Calculated properties

At the r2SCAN+rVV10 level, KSn2I6 in C2/m shows an interband imaginary permittivity ε″ at 0.5 eV of 0.00, an interband imaginary permittivity ε″ at 0.75 eV of 0.00, an interband imaginary permittivity ε″ at 1 eV of 0.06, an interband imaginary permittivity ε″ at 1.25 eV of 0.38, an interband imaginary permittivity ε″ at 1.5 eV of 0.81 and an interband imaginary permittivity ε″ at 2 eV of 0.86.